| formula | space group | system | theory | remark | result |
|---|---|---|---|---|---|
| C | Fd-3m | O on C's site next to a vacancy of C, net spin 0 μB at charge +2 and 1 μB at charge +1 | DD-r2SCAN | may be a broken-symmetry spin state | mass-weighted displacement ΔQ between charge states +2 and +1 0.37 amu^½ Å; max. atomic displacement, +2/+1 0.04 Å |
| extra O atom at an interstitial site near the amorphous HfO2/amorphous Al2O3 interface | - | d = 1.7 Å from interface 1 into a-Al2O3, first shell: 2 Al / 1 Hf (charge +2), 3 Al (charge -2) | hybrid DFT (HSE06) | one site in one model; includes a wider rearrangement of the stack; its depth differs with its charge; this method missed its lab check; includes rebonding | mass-weighted displacement ΔQ between charge states 0 and -2 25.0 amu^½ Å |
| interstitial B near the interface of SiO2 on Si3N4 | - | 1.1 Å into the amorphous Si3N4 from interface 2, bonded to 1 N + 2 O at charge +3, bonded to 1 N + 1 O + 1 Si at charge -1 | hybrid DFT (HSE06) | one site in one model; includes a wider rearrangement of the stack; not converged with the cell's size; this method missed its lab check; includes rebonding | mass-weighted displacement ΔQ between charge states +1 and -1 10.2 amu^½ Å |
| interstitial O near the interface of amorphous SiO2 on amorphous InGaZnO4 | - | 1.8 Å into the amorphous SiO2 from interface 1, bonded to 2 Si at charge +2, bonded to 2 Si at charge -2 | hybrid DFT (HSE06) | one site in one model; a metastable level; this method missed its lab check; includes rebonding | mass-weighted displacement ΔQ between charge states 0 and -1 9.7 amu^½ Å |
| zinc-blende boron nitride | - | boron-on-nitrogen antisite, net magnetization 0 μB (q = +2), 1 μB (q = +1) | HISS | the spin is unsure | mass-weighted displacement ΔQ between charge states +2 and +1 1.01 amu^½ Å; max. atomic displacement, +2/+1 0.23 Å |
| missing As atom near the interface of Al2O3 on In0.5Ga0.5As(001) terminated by cations | - | 2.0 Å into the In0.5Ga0.5As from interface 1, the upper cation-terminated (001) face of In0.5Ga0.5As against Al2O3, site bonded to 2 Ga + 2 In | hybrid DFT (HSE06) | one site in one model; one charge is only metastable; includes a wider rearrangement of the stack; this method missed its lab check; includes rebonding | mass-weighted displacement ΔQ between charge states +3 and +1 56.5 amu^½ Å |
| wurtzite GaN | P63mc | Sc on Ga's site next to interstitial N, net spin 1 μB at charge +2 and 2 μB at charge +1 | DD-r2SCAN | - | mass-weighted displacement ΔQ between charge states +2 and +1 3.39 amu^½ Å; max. atomic displacement, +2/+1 0.51 Å |
| c-indium oxide | - | vacancy–molybdenum defect pair (V_In–Mo_In), first In site 6-coordinate by O, mean 2.19 Å, second In site 6-coordinate by O, mean 2.19 Å, spin-only moments 0 μB (charge +2) and 1 μB (charge +1), charge +1 in a higher-lying local minimum | HISS | one charge is never the lowest (negative U) | mass-weighted displacement ΔQ between charge states +2 and +1 2.97 amu^½ Å; max. atomic displacement, +2/+1 0.35 Å |
| Ge (germanium) | - | phosphorus–phosphorus defect pair (P_Ge–P_Ge), net magnetization 0 μB (q = +2), 1 μB (q = +1) | DFT (r2SCAN) | the pair isn't bound at some charges; one charge would lose its carrier to a band | mass-weighted displacement ΔQ between charge states +2 and +1 3.54 amu^½ Å; max. atomic displacement, +2/+1 0.21 Å |
| O_i near the a-HfO2/1L-WSe2 interface | - | 0.1 Å into the monolayer WSe2 from interface 1, bonded to 1 Hf + 1 Se at charge 0, bonded to 3 Hf at charge -2 | HSE06+D3(BJ) | one site in one model; one charge is only metastable; includes a wider rearrangement of the stack; the defect moves or rebonds away from this site; not converged with the cell's size; its depth differs with its charge; this method missed its lab check; includes rebonding | mass-weighted displacement ΔQ between charge states 0 and -2 31.4 amu^½ Å |
| 4H-silicon carbide | P63mc, #186 | scandium–oxygen defect pair (Sc_Si–O_C), hk configuration, C(h) and Si(k) sites, total magnetic moment 1 μ_B for q = 0 and 0 μ_B for q = -1 | HISS | - | mass-weighted displacement ΔQ between charge states 0 and -1 1.55 amu^½ Å; max. atomic displacement, 0/-1 0.23 Å |
| ZnSe (zinc selenide) | - | gold on the zinc site, net magnetization 2 μB (q = +1), 1 μB (q = 0) | HISS | - | mass-weighted displacement ΔQ between charge states +1 and 0 5.84 amu^½ Å; max. atomic displacement, +1/0 0.31 Å |
| monoclinic hafnium oxide | - | copper–lanthanum defect pair (Cu_i–La_Hf), μ_tot(q = +2) = 0 μB, μ_tot(q = +1) = 1 μB, q = +1 in a metastable atomic configuration | DD-r2SCAN | - | mass-weighted displacement ΔQ between charge states +2 and +1 2.05 amu^½ Å; max. atomic displacement, +2/+1 0.11 Å |
| near-interfacial O vacancy in the Al2O3/GaAs(001) heterostructure (Ga-terminated substrate) | - | 4.7 Å into the amorphous Al2O3 from interface 2, the lower cation-terminated (001) face of GaAs against Al2O3, at a site bonded to 4 Al | hybrid DFT (HSE06) | one site in one model; a metastable level; this method missed its lab check; includes rebonding | mass-weighted displacement ΔQ between charge states +1 and 0 10.1 amu^½ Å |
| rutile germanium dioxide | P42/mnm, #136 | nitrogen on the oxygen site, net magnetization 0 μB (q = +3), 1 μB (q = +2) | DFT (r2SCAN) | it has rearranged away from the named sites; one charge is never the lowest (negative U); the same atoms are lower as another defect; one charge would lose its carrier to a band | mass-weighted displacement ΔQ between charge states +3 and +2 4.96 amu^½ Å; max. atomic displacement, +3/+2 0.64 Å |
| InGaZnO4 (IGZO) | P2/m, #10 | vacancy–aluminum defect pair (V_Zn–Al_Zn), cation-ordered structure, total magnetic moment 1 μB for q = 0 and 0 μB for q = -1 | HISS | one charge is never the lowest (negative U) | mass-weighted displacement ΔQ between charge states 0 and -1 3.98 amu^½ Å; max. atomic displacement, 0/-1 0.27 Å |
| rhombohedral lanthanum aluminate | R-3c, #167 | iron on the aluminum site, net magnetization 3 μB (q = +2), 2 μB (q = +1) | HISS | the spin is unsure | mass-weighted displacement ΔQ between charge states +2 and +1 1.52 amu^½ Å; max. atomic displacement, +2/+1 0.06 Å |
| beta-gallium oxide | - | vacancy–titanium defect pair (V_O–Ti_Ga), with the Ga site 6-coordinated by O (⟨d⟩ = 2.00 Å) and the O site 3-coordinated by Ga (⟨d⟩ = 1.87 Å), net spin moment 0 μ_B at q = +1, 1 μ_B at q = 0 | DFT (r2SCAN) | the pair isn't bound at some charges | mass-weighted displacement ΔQ between charge states +1 and 0 2.44 amu^½ Å; max. atomic displacement, +1/0 0.20 Å |
| monoclinic ZrO2 | P21/c | Pd on Zr's site, net spin 1 μB at charge -3 and 0 μB at charge -4 | DFT (r2SCAN) | it has rearranged away from the named sites | mass-weighted displacement ΔQ between charge states -3 and -4 12.94 amu^½ Å; max. atomic displacement, -3/-4 1.12 Å |
| H interstitial near the interfaces of ZrO2 on SiO2 on Si(001) | - | a-SiO2, 2.7 Å from interface 3, the 2nd SiO2/ZrO2 interface, 1 O neighbours for q = +1, 1 Si neighbours for q = -1 | hybrid DFT (HSE06) | one site in one model; this method missed its lab check; includes rebonding | mass-weighted displacement ΔQ between charge states +1 and -1 10.8 amu^½ Å |
| wurtzite ZnO | P63mc | Sb on Zn's site, net spin 0 μB at charge +3 and 1 μB at charge +2, in a metastable form at charge +2 | DD-r2SCAN | one charge is never the lowest (negative U) | mass-weighted displacement ΔQ between charge states +3 and +2 1.72 amu^½ Å; max. atomic displacement, +3/+2 0.19 Å |
| tetragonal strontium titanate | - | zinc on the titanium site, net magnetization 0 μB (q = 0), 1 μB (q = -1) | DD-r2SCAN | one charge is never the lowest (negative U); depends on the cell's size; may include a distortion of the host itself | mass-weighted displacement ΔQ between charge states 0 and -1 5.27 amu^½ Å; max. atomic displacement, 0/-1 0.93 Å |
| alpha-alumina | - | zinc on the aluminum site, net magnetization 1 μB (q = 0), 0 μB (q = -1) | hybrid DFT (HSE06) | - | mass-weighted displacement ΔQ between charge states 0 and -1 1.18 amu^½ Å; max. atomic displacement, 0/-1 0.09 Å |
| V_O near the interface of amorphous Al2O3 deposited on monolayer MoS2 | - | 5.3 Å from interface 2 in a-Al2O3, coordinated by 3 Al | HSE06+D3(BJ) | one site in one model; one charge is only metastable; a nearby site is lower; a lower state of another sort isn't counted; not converged with the cell's size; a lower structure may be missing; this method missed its lab check; includes rebonding | mass-weighted displacement ΔQ between charge states +2 and 0 11.0 amu^½ Å |